Computed values

Ge-doped Al₄₀Ga₆In₁B₁N₄₈ under −2% strain by VASP (PBEsol, Makov-Payne) -> depth of the (+/−) level -0.0636 eV, effective correlation energy U_eff 0.235 eV, optical ionization energy 1.08 eV